## tetragonal K$_{4}$IrO$_{5}$ in I4
DFT-r2SCAN results
shear modulus: 17 GPa
Young's modulus: 43 GPa

## orthorhombic BaThZr$_{5}$Pb in Cmcm
DFT-PBEsol results
shear modulus: 20 GPa
Young's modulus: 53 GPa

## triclinic Ga$_{2}$Al$_{4}$CrV$_{4}$SiO$_{24}$ in P1
DFT-r2SCAN results
shear modulus: 59 GPa
Young's modulus: 150 GPa

## orthorhombic YHf$_{3}$N$_{5}$ in Cmcm
DFT-PBEsol results
shear modulus: 130 GPa
Young's modulus: 327 GPa

## CsAg in Fm-3m
r²SCAN+rVV10 results
shear modulus: 3 GPa
Young's modulus: 8 GPa

## trigonal Sc$_{3}$NiPt$_{2}$ in P$\bar{3}$m1
DFT-r2SCAN results
shear modulus: 45 GPa
Young's modulus: 121 GPa

## hexagonal YNi$_{4}$Zn in P6$_{2}$22
DFT-r2SCAN results
shear modulus: 68 GPa
Young's modulus: 178 GPa

## Ru3Ga2Al2 in I4/mmm
DFT-r2SCAN results
shear modulus: 104 GPa
Young's modulus: 266 GPa